- In$_{2}$GaAlSb$_{2}$P$_{2}$ in P1: WC m$_{e}$* 0.05 m_0
- In$_{5}$Al$_{2}$Sb$_{7}$ in R3m: HSE06 m$_{e}$* 0.04 m_0
- BaLaAuS$_{3}$ in Cmcm: r²SCAN m$_{e}$* 1.17 m_0
- BeZnPbTe3 in Cc: SCAN+rVV10 m$_{e}$* 0.36 m_0
- Al$_{4}$SeS$_{3}$Cl$_{4}$ in P1: vdW-DF-cx (remark: doubtful) m$_{e}$* 0.52 m_0
- YAgGe2S4 in P2/m: WC (remark: doubtful) m$_{e}$* 0.65 m_0
- Zn$_{6}$Se$_{5}$S in P31m: r²SCAN m$_{e}$* 0.14 m_0
- Cs$_{2}$PtP$_{2}$ in Cmcm: SCAN+rVV10 m$_{e}$* 0.62 m_0
- Ca2BaTe3 in P-3m1: LDA m$_{e}$* 0.32 m_0
- KScTe$_{2}$ in R-3m: MS1 m$_{e}$* 0.67 m_0
- SrHgF4 in P4/mmm, 1 + 1 superlattice: r²SCAN m$_{e}$* 0.52 m_0
- Ga2BP3 in Imm2: HSE06 m$_{e}$* 0.33 m_0